Simulation summary

When the etch step Br2(g) → Br (on a further Ge) + Br (on the site's neighbour Ge and the site's own Ge), with the surface's Ge-Ge (the named bond) parted (the first reaction of Br2 near the Ge-Ge back bond of (*Ge)2(*GeBr)GeBr) on (2×1)-reconstructed Ge(100) surface with each dimer atom capped by a single Br (supercell cross-section 1.28 nm²) is calculated with r2SCAN+rVV10 (remark: this method missed its lab check on barriers; a higher saddle may lie on the way; another bond may react more easily), the activation energy Ea with respect to the adsorbed reactant state is 1.06 eV, the TS energy relative to isolated reactants is 0.80 eV, the backward activation energy Ea,b is 1.09 eV and the overall activation energy (maximum energy increase from any state to any subsequent state) is 1.06 eV. When the etch step (*Cl)(*SbCl)GaCl2 → the surface without it + GaCl3(g) (GaCl3 leaving; once the site has reacted with 3 Cl2) on GaSb (110) surface, no adsorbates (1.58 nm^2 surface supercell) is calculated with HSE06-D3(BJ)//r2SCAN+rVV10 (remark: not checked against measurements; it's only for a move to another site; other bonds change too; the saddle may be that of another motion), the forward barrier measured from an intermediate is 0.77 eV, the reverse barrier height referenced to the adsorbed products is 1.23 eV and the overall activation barrier including product desorption (maximum energy increase from any state to a subsequent one) is 1.74 eV. We ran ωB97M-V//r2SCAN+rVV10 on the reaction O-SnMe3* + H2O → O-SnMe2(OH)* + CH4 (co-reactant's ligand exchange; following O-H* + SnMe4 → O-SnMe3* + CH4; the grafted Sn is bonded to one O of the surface) on hexagonal wurtzite ZnO(0001) surface hydroxylated with 5.6 bridge-bonded OH per nm² (periodic surface cell, 1.08 nm²) (remark: r2SCAN+rVV10 missed its lab check on barriers; a higher saddle may lie on the way; the barrier may be largely the molecule's release from another site; the polar slab has an unscreened field; the saddle covers only a later part of the step) and found that its energy barrier measured from the adsorbed state is 1.37 eV and its ETS relative to separated reactants is 0.27 eV. When the ligand transfer F* + AlCl(CH3)2 → Cl* + AlF(CH3)2, which hands Cl to a top In atom (originally bonded to 6 F; already with 2 Cl in place of as many F) on InF3(01-12) surface (1.17 nm^2 surface supercell) is calculated with rev-vdW-DF2//r2SCAN+rVV10 (remark: r2SCAN+rVV10 missed its lab check on barriers; no saddle was found; the ligand ends on another atom), the energy barrier from the adsorbed state is 1.73 eV. When the etch step (*N)2(*NH)SiH + HF(g) + NH3(g) → (*N)(*NH)SiHF + *NH + NH3(g) (HF breaking the Si-N back bond (to *N), with NH3 as the proton's relay) on β-Si3N4(0001) with surface Si-H and NH densities of 6.0 and 6.0 nm⁻² (supercell cross-section 1.50 nm²) is calculated with HSE06-D3(BJ)//r2SCAN+rVV10 with a CCSD(T) cluster correction (remark: r2SCAN+rVV10 missed its lab check on barriers), the activation energy Ea with respect to the adsorbed reactant state is 1.22 eV, the TS energy relative to isolated reactants is 0.26 eV and the reverse activation barrier with respect to the adsorbed final state is 0.49 eV. We ran HSE06-D3(BJ)//r2SCAN+rVV10 with a ωB97M-V cluster correction on the etch step (*O)2SiF2 + HF(g) → (*O)SiF3 + *OH (HF breaking the Si-O back bond; once the site has reacted with 1 HF) on amorphous SiO2 with 4.1 F per nm² (at the Si that starts bonded to F at 1.56, F at 1.57, O at 1.60 and O at 1.60 Å, whose 1.60 Å bond breaks, 1.45 nm² cell) (remark: r2SCAN+rVV10 missed its lab check on barriers; one patch of a glass that a learned potential made; one site of one small amorphous model; the surface is metastable, as it has a lower form) and found that its activation energy Ea with respect to the adsorbed reactant state is 1.22 eV, its TS energy relative to isolated reactants is 0.88 eV, its backward activation energy Ea,b is 1.26 eV and its overall activation energy (maximum energy increase from any state to any subsequent state) is 1.22 eV. We ran PBE0-D3(BJ) on r2SCAN+rVV10 geometries on the reaction Hf-O + NH3 → Hf-NH2 + H-O of one molecule with one Hf-O bond in amorphous Hf2Si2O5N2 network (single 2.24 Å bond chosen for low ETS, 6 O around the attacked Hf, 1 Si and 2 Hf around the leaving O, whose other bonds make 98° and 142° with this one) (remark: barely checked against measurements; a learned potential made the glass; other bonds change too; probably about 0.2 eV too low, to judge by coupled cluster on molecules; the search is unsure in glasses with a metal; includes the molecule's move from another atom, where it may react more easily) and found that its energy barrier relative to the most stable pre-reaction complex at the bond is 0.35 eV. We ran rev-vdW-DF2//r2SCAN+rVV10 on the etch step *Re + *O → ReO(g) (the Re is an adatom, and takes O from the terrace) on Re(0001) with a terrace O density of 1.0 per nm² (1.05 nm^2 surface supercell) (remark: not checked against measurements) and found that its activation barrier is 1.55 eV and its reverse reaction barrier with an intermediate as the initial state is 0.59 eV.